Simulation summary

Q: What does DFT (r2SCAN) give for the (1 0 0) facet of FeGa4 (Im-3m)?
A: The vacuum work function is 3.57 eV.

Task: estimate the r2SCAN+rVV10 result for CsI3Zn (Cmc21).
Answer: volume 42.0 Å³/atom

Task: estimate the r2SCANh result for Cd2HgMg28O32Zn (I4/mmm).
Answer: total magnetic moment per atom 0.00 μB per atom

Task: estimate the the study of a defect (r2SCAN, against HSE06's band edges, with one trapped carrier's self-interaction removed) result for Sr(Y) in Mo3O12Y2 (Pba2).
Answer: E_form (mid-gap Fermi level, growth conditions favoring the defect) 1.23 eV

Task: estimate the DFT (r2SCAN) result for TcSi7O16 (P1) (remark: the magnetic order is undecided).
Answer: total magnetic moment per atom 0.04 μB per atom

Q: What does G0W0 with spin-orbit coupling give for CdGa4Sb4Se (R3m)?
A: The calculated band gap is 0.53 eV.

Task: estimate the the study of a defect (r2SCAN, against HSE06's band edges) result for Fe(Ni) in Mg2Ni3O8 (C2/m).
Answer: E_form (mid-gap Fermi level, growth conditions favoring the defect) -0.07 eV

Task: estimate the DFT (r2SCAN) result for P3Ti5 (Pnma).
Answer: calculated band gap 0.00 eV

Q: What does DFT (r2SCAN) give for C(i) in GeO4Sr2 (Pna21) (remark: with the framework broken)?
A: The Eb of one added C atom is -4.60 eV.

Q: What does DFT (r2SCAN) give for SrCuZn(PO4)2 (P-1) (remark: the magnetic order is undecided)?
A: The total magnetic moment per atom is 0.00 μB per atom.

Q: What does DFT (r2SCAN) give for B2GdHO5 (P21)?
A: The total magnetic moment per atom is 0.00 μB per atom.

Q: What does DFT (r2SCAN) give for the (105) surface of TaNb2C3 (Immm)?
A: The vacuum work function is 3.67 eV.